Within r2SCAN meta-GGA, HfTa2B2C2 (space group P-6m2) is found to have a ΔE_f of -0.8 eV/atom.

LiSe2Si (space group P-1, No. 2) was studied in r²SCANh, where its mean atomic volume equals 23 A^3/atom.

As2Cs24Sn7Te23 (-111) (space group P1, No. 1) was studied in r2SCAN meta-GGA, where its specific surface energy equals 0.2 J/m^2.

Within DFT (PBEsol), intermetallic Y5Ni8Rh4 (space group I-4m2, No. 119) is found to have a crystal density of 8.09 g/cm^3, an energy above the lowest-energy combination of other phases of 109 meV atom⁻¹ and a density of states at the Fermi level of 0.93 per eV per atom.